Calculated properties

epsilon-NiIn, partner: Al(111) by r²SCAN+rVV10 → DFT (r2SCAN+rVV10) work of adhesion to the aluminum (111) surface 3.37 J/m²
cubic intermetallic Ni2TaAl (space group No. 225), partner: Al(111) by r²SCAN+rVV10 → DFT (r2SCAN+rVV10) work of adhesion to the aluminum (111) surface 3.36 J/m², wetting ratio with the aluminum (111) surface calculated using r2SCAN with the rVV10 van der Waals correction 1.53, excess energy per unit area of the interface with aluminum (111) at the r²SCAN+rVV10 level 0.21 J/m²
Ti6Sn2O (space group P-3m1), partner: Al(111) by r²SCAN+rVV10 → DFT (r2SCAN+rVV10) work of adhesion to the aluminum (111) surface 2.95 J/m²